crystal  symmetry  system  method  remark  result
C15 Au2Na  -  As substitutional on Na, substitution level 1/8  PET-OMAD-S (machine-learned potential)  -  substitutional energy 1.73 eV
HfZrS4  P2/m  sheet, 3 layers  vdW-DF-cx  doubtful  effective mass of electrons 0.42 mₑ
rhombohedral GeMg2O6Ti  R3  neutral Mg-on-Ge antisite defect, supercell size: 40 atoms  GGA-PBEsol  -  net magnetic moment of the simulation cell (spin only) 1.999 μ_B; maximum spin magnetic moment on a single atom 0.208 μ_B
C  -  substitutional O impurity in a sheet, substitution level 1/32  PBE+D3(BJ)  -  ionization potential 4.03 eV
rhombohedral AlCTiW  R3m  neutral Ti vacancy defect, 28-atom supercell, referenced to the pure elements  MACE-MPA-0 (machine-learned potential)  -  E_f 3.72 eV
rocksalt InN  -  (001) slab, t_film = 13.9 Å  PW91  -  surface energy per unit area 0.83 J/m^2
orthorhombic InGaAlP3 (indium gallium aluminum phosphide)  Imm2  (010) slab, t_film = 5.9 Å  HSE06@PBE  -  ionization potential 5.76 eV
As2CrO6  P-31m  -  r²SCAN  -  average DOS within approximately ±0.4 eV of the Fermi level 0.249 states/eV per atom; electron spin polarization in an energy window around EF 74.22 %; maximum spin magnetic moment on a single atom 3.522 μ_B
Al4InGa3N8  P-4  -  GGA-PBE  -  excess enthalpy over a mechanical mixture of P-4 In5Ga3N8 and P-4 Al5Ga3N8 15.95 meV atom⁻¹
rhombohedral ordered NiS0.5Te0.5  R3m  -  LDA  -  average DOS within approximately ±0.2 eV of the Fermi level 0.604 states/eV per atom; ⟨vF⟩ 4.957 10⁵ m/s
tetragonal ZrNi4As2 (zirconium nickel arsenide)  P42/mnm  (001) slab, t_film = 3.7 Å  GGA-PBEsol  -  average DOS within approximately ±0.2 eV of the Fermi level 0.997 states/eV per atom
Ta2WRu  P4/mmm  (110) surface, 6.7 Å film  WC  doubtful  average DOS within approximately ±0.2 eV of the Fermi level 0.883 states/eV per atom